{"compound": "Sn4TeS7", "space_group": "P3m1", "system": "-1.5% biaxial strain in the (0001) plane", "method": "LDA", "strain energy per atom [meV per atom]": 4.628, "mean in-plane stress σ∥ (positive = tensile) [GPa]": -2.216}
{"compound": "GaY4Zn3", "space_group": "R-3m, no. 166", "system": "+3.6% uniaxial strain along [1-100]", "method": "PET-OMat-S (machine-learned potential)", "strain energy per atom [meV per atom]": 7.770, "uniaxial stress (+ tensile, − compressive) [GPa]": 2.929}
{"compound": "AuCuSn", "space_group": "I4/mmm, no. 139", "system": "+3% biaxial strain in the (001) plane, other dimensions held", "method": "SevenNet-l3i5 (machine-learned potential)", "strain energy per atom [meV per atom]": 17.16, "mean in-plane stress σ∥ (positive = tensile) [GPa]": 4.410}
{"compound": "CS2", "space_group": "Cmce, no. 64", "system": "+4.5% biaxial strain in the (010) plane, other dimensions held", "method": "rVV10", "strain energy per atom [meV per atom]": 4.499, "mean in-plane stress σ∥ (positive = tensile) [GPa]": 0.625}